Simulation summary

| crystal | case | theory | remark | polarization switching barrier starting from the polar form [meV per 5-atom cell] | reversed-to-polar switching barrier [meV per 5-atom cell] |
|---|---|---|---|---|---|
| single-layer α-In2Se3-structured In2SeTe2 with atomic planes Se/In/Te/In/Te from the bottom up | uniform polarization switching, lattice not relaxed along the path, polar form with fourfold metal below | DFT-LDA | not checked against measurements; rough, as the gap is nearly or fully closed; the gap closes away from the polar form, so it's sensitive to the k-mesh | 45.24 | 26.37 |